First-principles data

cubic C3Si5 [No. 215] (+3% biaxial strain in the (001) plane) was studied in non-SCC DFTB (tight binding), where its cell volume per atom equals 15.7 Å³ per atom. hexagonal MoN2Nb [No. 187] (-1.6% uniaxial strain along [0001]) was studied in DFT-PBE, where its unit-cell parameter a equals 2.968 Å, its c equals 5.414 Å, its volumetric mass density equals 8.721 g/cm³, its average nearest-neighbor distance ⟨d_NN⟩ equals 2.176 Å, its minimum distance from Mo to its nearest neighbors equals 2.169 Å and its maximum first-shell bond length around molybdenum equals 2.169 Å.